Computed values

[r2SCAN] Y2ZnS4 (Fd-3m) (remark: without LO-TO splitting): highest zone-center phonon = 341 cm⁻¹
[r2SCAN] Cl2 Cu2 O5 Te2 (P-4) (remark: without LO-TO splitting): highest zone-center phonon = 755 cm⁻¹